{"formula": "atomic I on the (100) facet of CoSi with mixed Co/Si termination in the presence of 1.9 Cp ligands per square nanometre", "case": "surface cell area 1.56 nm²", "xc": "optB88-vdW//rev-vdW-DF2", "remark": "the same calculation in rev-vdW-DF2 missed its lab check on clean surfaces", "adsorption energy, with more negative values meaning stronger binding [eV]": -2.82}
{"formula": "CH2F2 adsorbed on bare monoclinic HfO2(-111)", "case": "coverage 0.76 per nm², intact", "xc": "RPBE-D3//r²SCAN+rVV10", "remark": "not checked against measurements", "E_ad (negative values indicate attraction to the surface) [eV]": -0.45}
{"formula": "SiH₃Cl on the Si-terminated (101̄2) surface of NbSi₂ precovered with 5.2 I/nm²", "case": "surface cell area 1.53 nm²", "xc": "optB88-vdW//rev-vdW-DF2", "remark": "the same calculation in rev-vdW-DF2 missed its lab check on clean surfaces", "adsorption energy, with more negative values meaning stronger binding [eV]": -0.56}
{"formula": "N₂* on Cl-precovered Rh(111), 6.0 Cl nm⁻²", "case": "surface cell area 1.01 nm²", "xc": "rev-vdW-DF2", "remark": "this method missed its lab check on clean surfaces", "adsorption energy, with more negative values meaning stronger binding [eV]": -0.62, "coverage-induced change in adsorption energy from the clean surface (positive if weaker) [eV]": 0.02}
{"formula": "CF₂ on unpassivated InAs(110)", "case": "coverage 0.64 × 10¹⁴ cm⁻², molecular state", "xc": "HSE06-D3//r²SCAN+rVV10", "remark": "the same calculation in r2SCAN+rVV10 missed its lab check; a bond of the surface opens", "E_ad (negative values indicate attraction to the surface) [eV]": -1.02}
{"formula": "AcOH adsorbed on the bare NiO(100) surface", "case": "coverage 0.73 × 10¹⁴ cm⁻², molecular state", "xc": "r²SCAN+rVV10", "remark": "not checked against measurements; no Hubbard U; at best metastable, as a reacted form is lower in r2SCAN+rVV10", "E_ad (negative values indicate attraction to the surface) [eV]": -1.29}
{"formula": "Mo((CH3)3CN)2(N(CH3)2)2 adsorbed on Mo(110) precovered with 5.7 CH3 per nm²", "case": "surface cell area 1.75 nm²", "xc": "r²SCAN+rVV10//rev-vdW-DF2", "remark": "the same calculation in rev-vdW-DF2 missed its lab check on clean surfaces", "adsorption energy, with more negative values meaning stronger binding [eV]": -0.98}
{"formula": "BH₃* on Ru(101̄5) bearing 2.4 pre-adsorbed N,N′-dimethylacetamidinate (Me-amd) ligands per nm²", "case": "1.69 nm² cell, Me-amd: N,N'-dimethylacetamidinate", "xc": "rev-vdW-DF2", "remark": "this method missed its lab check on clean surfaces", "adsorption energy, with more negative values meaning stronger binding [eV]": -2.68}